zirconium nitride [Fm3̄m, No. 225], Ag in an interstitial position (Agᵢ) by PBEsol on r²SCAN geometries (remark: not checked against measurements; it pushes an atom of N off its site) => E_sol(Ag) vs. bulk Ag 10.30 eV
IrBi2 [P21/c], r2SCAN structure, axes b < a < c by r²SCAN + spin-orbit coupling + Boltzmann transport with a constant relaxation time (remark: the same calculation in r2SCAN missed its lab check on Hall coefficients for a constant mean free path; without dispersion, so weakly bound layers or chains may lie too far apart; its Fermi surface is small, so slight doping could change this greatly; so anisotropic that a polycrystal's value can lie far from the mean) => direction-averaged initial slope dρ_H/dB of the ordinary Hall resistivity at 295 K (negative if electron-like) -499 ×10⁻¹⁰ m³/C
elementary step SiHOH* + * → OH* + SiH* on Ru(0001) by r²SCAN+rVV10//rev-vdW-DF2 (remark: the same calculation in rev-vdW-DF2 missed its lab check; a bond is so stretched that an adsorbate may be little more than its pieces; the barrier may be far too high, as the path may not begin at the reactant's lowest pose) => activation energy (Ea) relative to the adsorbed reactant state 1.48 eV
one F atom replacing one Si atom 5.6 Å under the Si-terminated (021) face of ZrSi₂, axes c < a < b by r²SCAN+rVV10 on rescaled rev-vdW-DF2 geometries (remark: the same calculation in rev-vdW-DF2 missed its lab check on pure metals) => energy to replace one silicon atom with fluorine, referred to gaseous HF less half a molecule of H₂ and to solid silicon 1.03 eV
amorphous In-Ga-Zn oxide (In:Ga:Zn = 1:1:2), O atom (neighbours Zn at 1.88 Å (which has 4 O), Zn at 1.94 Å (4 O), Zn at 2.00 Å (4 O); 1.52 Å from the defect) at an O vacancy holding one H (charge -1; as H on metal; the missing O was bonded to 1 Ga and 2 Zn; nearest metals Zn at 1.6 Å, Zn at 1.9 Å, Ga at 2.0 Å, Zn at 2.9 Å and Ga at 3.3 Å) by LAK on r²SCAN geometries (remark: such values missed their lab check; a learned potential made the glass; it may ionize in a larger cell; metals trap two of the electrons, and in HSE06 such forms are almost never as stable as charge +1) => ¹⁷O C_Q 4.89 MHz, η (EFG) 0.40
the gas-phase dissociation WSF → WF + S by PBE0-D3(BJ)//ωB97X-D3(BJ) (remark: not checked against measurements) => BDE(0 K) 5.61 eV
(Mg, Ta) co-doped anatase TiO₂ (1 Mg_Ti + 2 Ta_Ti in 8 f.u.), lowest arrangement found, stress-free, space group Cm by r²SCAN+rVV10 (remark: not checked against measurements) => smallest of the lattice parameters a, b and c 3.807 Å, second-longest unit-cell edge 3.813 Å, lattice constant along the longest crystallographic axis 9.724 Å, formula-unit volume 35.29 Å^3, largest displacement magnitude u_max from ideal positions 0.15 Å
otherwise H-covered Si(001) with a (2×1) reconstruction, reaction Ge2H6(g) → Ge2H5* + H* (dissociative adsorption) at the two atoms of one dimer (bare Ge and bare Ge), 2.36 nm² cell by transition-state theory on ωB97M-V//r²SCAN+rVV10 (remark: r2SCAN+rVV10 missed its lab check on barriers) => log10 r (r in s⁻¹ per free site), from the gas phase at 1 Torr and 400 °C 0.4, log10 r (r in s⁻¹ per free site), from the gas phase at 1 Torr and 600 °C 0.7, log10 r (r in s⁻¹ per free site), from the gas phase at 1 Torr and 800 °C 0.9, log10 r (r in s⁻¹ per free site), from the gas phase at 1 Torr and 1000 °C 1.1, log10 of the surface reaction rate constant in s⁻¹, starting from the adsorbed state, at 400 °C 7.1, log10 of the surface reaction rate constant in s⁻¹, starting from the adsorbed state, at 600 °C 8.3